{"formula": "LuTlS2(11-20)", "sg": "R-3m, no. 166", "case": "d_slab = 3.9 Å", "xc": "GAM", "electron affinity [eV]": 3.11}
{"formula": "ScInGa2N4", "sg": "C2/m", "case": "(010) surface, 6.3 Å film", "xc": "r²SCAN", "electron affinity [eV]": 3.95}